{"formula": "bismuth sulfide (Bi2S3)", "case": "2D sheet, 2L, parallel orientation, S eclipsing S", "xc": "r²SCAN+D3(BJ)", "computed smallest direct gap [eV]": 1.378}
{"formula": "SnSSe", "case": "2D sheet, 2L, parallel, top-layer Se over bottom-layer Sn", "xc": "PBEsol+D3", "computed smallest direct gap [eV]": 0.945}